Q: What does transition-state theory on optB88-vdW//r2SCAN+rVV10 give for the reaction O-H* + Ru(dmbd)(CO)3 → O-Ru(CO)3(dmbd·H)* (Ru(dmbd)(CO)3 = tricarbonyl(2,3-dimethylbutadiene)ruthenium) at a full inhibitor layer of trimethoxy(propyl)silane (bound by Si(nPr)(OMe)3 + H* → SiC5H13O2* + CH4O; 2.8 per nm²) on amorphous SiO2 surface with an OH density of 4.1 nm⁻² (1.45 nm² supercell, gas pressure 10 Pa) (remark: not checked against measurements; from a constrained structure, not a true saddle; one patch of a glass that a learned potential made; the final products' energy is unknown; the slab has a lower form; with estimated vibrations)?
A: The log10 of the site-normalized net reaction rate in s⁻¹ at 150 °C, with competing channels neglected is -60.6, the log10 of the site-normalized net reaction rate in s⁻¹ at 250 °C, with competing channels neglected is -49.7 and the log10 of the site-normalized net reaction rate in s⁻¹ at 350 °C, with competing channels neglected is -42.2.